Calculated properties

pristine W(110), C atom (bonded to H and 2 C, and to 3 W of the surface) of intact adsorbed Ru(EtCp)2, surface coverage 0.88 nm⁻² by RPBE ΔSCF on r²SCAN+rVV10 geometries (remark: its lab check passed, but had no case like this; partly dissociated, with a bond stretched by over 18%) -> C 1s core-level binding energy (CLBE, Fermi-level reference, aligned to one measured peak) 284.72 eV
non-crystalline Si3N4 functionalized with NH2 at 4.3 groups/nm² and NH at 4.3 groups/nm², C atom (in C3H9Si; bonded to 3 H and Si; one of 3 alike) of reacted SiHMe3 (split into C3H9Si (on N) and H (on Si)), surface coverage 0.86 nm⁻² by r²SCAN ΔSCF on r²SCAN+rVV10 geometries (remark: its lab check passed, but had no case like this; one small patch, and a learned potential made the glass; the surface is metastable, as it has a lower form; other products may be lower) -> C 1s XPS peak position on a binding-energy scale zeroed at the adsorbate-free surface's vacuum level and calibrated with one measured line 288.61 eV